Calculated properties

## Cs3CoO3 [P21/c]
PBE+U results
E_f: -1.47 eV atom⁻¹